Simulation summary

LiHgGaF6 (space group P-31c), (10-10)-oriented surface
functional: band alignment in G0W0 (on r2SCAN's bands)
ionisation energy by G0W0: 10.89 eV
electron affinity by G0W0 at the most stable face: 4.36 eV

NaLuTe2 (space group R-3m), (10-14)-oriented surface
functional: band alignment in G0W0 (on r2SCAN's bands)
remark: about 1.9 eV less on a face of like energy
ionisation energy by G0W0: 5.82 eV
electron affinity by G0W0 at the most stable face: 3.34 eV

Ta4Mo2Re2O23 (space group R32), (0001)-oriented surface
functional: band alignment in G0W0 (on r2SCAN's bands)
ionisation energy by G0W0: 9.78 eV
electron affinity by G0W0 at the most stable face: 6.86 eV

GeAs2O7 (space group P21/c), (100) surface
functional: band alignment in G0W0 (on r2SCAN's bands)
ionisation energy by G0W0: 10.38 eV
electron affinity by G0W0 at the most stable face: 4.39 eV

Rb3Al2AsSe3 (space group Pnma), (101)-oriented surface
functional: band alignment in G0W0 (on r2SCAN's bands)
ionisation energy by G0W0: 4.15 eV
electron affinity by G0W0 at the most stable face: 0.86 eV

KNaAl2Te2S2 (space group P42_12), (110)-oriented surface
functional: band alignment in G0W0 (on r2SCAN's bands)
remark: the crystal distorts in a learned potential
ionisation energy by G0W0: 4.78 eV
electron affinity by G0W0: 1.01 eV
margin for making hydrogen at pH 7 by G0W0: 3.01 eV
margin for making oxygen at pH 7 by G0W0: -0.47 eV
limiting margin for splitting neutral water by G0W0 at the most stable face: -0.47 eV

LiGeSeS (space group P-1), (111) surface, against: water
functional: band alignment in G0W0 (on r2SCAN's bands)
ionisation energy by G0W0: 6.13 eV
electron affinity by G0W0: 3.22 eV
margin for making hydrogen at pH 7 by G0W0: 0.80 eV
margin for making oxygen at pH 7 by G0W0: 0.87 eV
limiting margin for splitting neutral water by G0W0 at the most stable face: 0.80 eV

BaSrBe4N4 (space group P4/mbm), (001)-oriented surface
functional: band alignment in G0W0 (on r2SCAN's bands)
ionisation energy by G0W0: 2.37 eV
electron affinity by G0W0 at the most stable face: -0.68 eV

SrPr2Sc2O7 (space group Cmc21), (100) surface, against: Si
functional: band alignment in G0W0 (on r2SCAN's bands)
remark: from the mean of two faces 0.5 eV apart; about 0.4 eV less on a face of like energy; 4f levels left out
ionisation energy by G0W0: 6.02 eV
electron affinity by G0W0: -0.36 eV
barrier for holes from silicon by G0W0 at the most stable face: 0.09 eV
limiting barrier from silicon by G0W0: 0.09 eV

KNa3Ga4Te8 (space group Cc), (001)-oriented surface
functional: band alignment in G0W0 (on r2SCAN's bands)
remark: from the mean of two faces 0.4 eV apart
ionisation energy by G0W0: 6.07 eV
electron affinity by G0W0: 3.78 eV
margin for making hydrogen at pH 7 by G0W0: 0.25 eV
margin for making oxygen at pH 7 by G0W0: 0.82 eV
limiting margin for splitting neutral water by G0W0 at the most stable face: 0.25 eV

RbPb2I5 (space group I4/mcm), (001)-oriented surface, against: water
functional: band alignment in G0W0 (on r2SCAN's bands)
remark: about 1.4 eV more on a face of like energy
ionisation energy by G0W0: 6.25 eV
electron affinity by G0W0: 2.94 eV
margin for making oxygen at pH 7 by G0W0: 1.00 eV

Tm4MgC2S2Br2 (space group P-3m1), (0001)-oriented surface, against: TiO2
functional: band alignment in G0W0 (on r2SCAN's bands)
remark: 4f levels left out
ionisation energy by G0W0: 6.38 eV
electron affinity by G0W0: 4.76 eV
barrier for holes from rutile TiO2 by G0W0: -1.78 eV
limiting barrier from rutile TiO2 by G0W0: -1.78 eV

GaOF (space group Pmmn), (100) surface, atoms: as cut
functional: band alignment in G0W0 (on r2SCAN's bands)
ionisation energy by G0W0: 7.71 eV
electron affinity by G0W0: 1.53 eV